[r²SCAN] monoclinic ordered Ga0.25Al0.75N (#6): r2SCAN Boltzmann-transport lattice thermal conductivity κ_l along the best-conducting direction at room temperature = 174.80 W/m-K
[r²SCAN+rVV10] LiCuGa2Te4 (I-4): r2SCAN Boltzmann-transport lattice thermal conductivity κ_l along the best-conducting direction at room temperature = 7.90 W/m-K
[r²SCAN+rVV10] tetragonal CdIn2GeN4 (#121): r2SCAN Boltzmann-transport lattice thermal conductivity κ_l along the best-conducting direction at room temperature = 37.99 W/m-K
[r²SCAN] alpha-zinc thioaluminate: r2SCAN Boltzmann-transport lattice thermal conductivity κ_l along the best-conducting direction at room temperature = 11.79 W/m-K
[r²SCAN] tetragonal Zn2PI (#122): r2SCAN Boltzmann-transport lattice thermal conductivity κ_l along the best-conducting direction at room temperature = 1.12 W/m-K, r2SCAN isotope effect P = (κ_pure − κ_nat)/κ_nat on the lattice thermal conductivity at room temperature = 0.73 %
[r²SCAN+rVV10] orthorhombic LiSrSb (#62): r2SCAN Boltzmann-transport lattice thermal conductivity κ_l along the best-conducting direction at room temperature = 4.33 W/m-K
[r²SCAN+rVV10] tetragonal Cu2InGaTe4 (#82): r2SCAN Boltzmann-transport lattice thermal conductivity κ_l along the best-conducting direction at room temperature = 8.69 W/m-K
[r²SCAN] cubic In4GeSe4 (#205): r2SCAN Boltzmann-transport lattice thermal conductivity κ_l along the best-conducting direction at room temperature = 2.85 W/m-K
[r²SCAN] half-Heusler TiPtSn: r2SCAN Boltzmann-transport lattice thermal conductivity κ_l along the best-conducting direction at room temperature = 18.57 W/m-K
[r²SCAN] hexagonal lutetium scandate (#185): r2SCAN Boltzmann-transport lattice thermal conductivity κ_l along the best-conducting direction at room temperature = 9.25 W/m-K
[r²SCAN] monoclinic YAl7N8 (#8): r2SCAN Boltzmann-transport lattice thermal conductivity κ_l along the best-conducting direction at room temperature = 42.93 W/m-K
[r²SCAN+rVV10] LiMgAs (F-43m): r2SCAN Boltzmann-transport lattice thermal conductivity κ_l along the best-conducting direction at room temperature = 11.13 W/m-K
[r²SCAN] HfO2 (Pbcn), temperature: 300: r2SCAN Boltzmann-transport lattice thermal conductivity κ_l along the best-conducting direction at room temperature = 15.19 W/m-K, directionally averaged lattice thermal conductivity κ_l at room temperature for a monoisotopic composition (Peierls–Boltzmann equation, r2SCAN) = 13.37 W/m-K, relative weight of four-phonon processes in the scattering of heat-conducting phonons at room temperature (r2SCAN Boltzmann transport) = 3.4 %, thermal-conductivity-weighted median phonon mean free path at room temperature from r2SCAN BTE calculations = 43.2 nm, κ_L along a at room temperature (BTE, r2SCAN) = 14.95 W/m-K, BTE-calculated b-direction phonon thermal conductivity κ_ph at room temperature in r2SCAN = 9.66 W/m-K; vs experiment: HfO2 (phase not stated): thermal conductivity 1.1 W/(m K) (298 K)
[r²SCAN+rVV10] tetragonal ordered MgTe0.5S0.5 (#122): r2SCAN Boltzmann-transport lattice thermal conductivity κ_l along the best-conducting direction at room temperature = 8.57 W/m-K, Δκ_L/κ_L from natural to isotopically pure composition (r2SCAN+vdW, 300 K) = 3.9 %
[r²SCAN] monoclinic Ca2Si5N8 (#9): r2SCAN Boltzmann-transport lattice thermal conductivity κ_l along the best-conducting direction at room temperature = 7.54 W/m-K
[r²SCAN+rVV10] monoclinic Ge2Te3 (#5), temperature: 300: r2SCAN Boltzmann-transport lattice thermal conductivity κ_l along the best-conducting direction at room temperature = 0.57 W/m-K, directionally averaged lattice thermal conductivity κ_l at room temperature for a monoisotopic composition (Peierls–Boltzmann equation, r2SCAN) = 0.49 W/m-K, relative weight of four-phonon processes in the scattering of heat-conducting phonons at room temperature (r2SCAN Boltzmann transport) = 26.4 %, thermal-conductivity-weighted median phonon mean free path at room temperature from r2SCAN BTE calculations = 23.3 nm, κ_L along a at room temperature (BTE, r2SCAN) = 0.56 W/m-K, BTE-calculated b-direction phonon thermal conductivity κ_ph at room temperature in r2SCAN = 0.57 W/m-K